When a Cr-on-Pt substitution (next to 6 Se) in trigonal ordered PtSSe0.75Te0.25 in P3m1, trigonal (substituted fraction x = 1/12) is calculated with LDA (remark: doubtful: it includes the strain energy of another functional's geometry), the energy of substitution is -0.23 eV.
We ran optB88-vdW on an In-on-Sn substitution (site 2 of 4) in tetragonal ordered Sn0.5Ge0.0625Si0.4375 in P-4, tetragonal (substituted fraction x = 1/16) (remark: doubtful: it includes the strain energy of another functional's geometry) and found that its energy of substitution is 0.19 eV.